| crystal | space group | method | formation energy referenced to the Cmcm phases of YLuS3 and YScS3 [meV/atom] |
|---|---|---|---|
| Y2LuScS6 | C2/m | optPBE-vdW | -0.211 |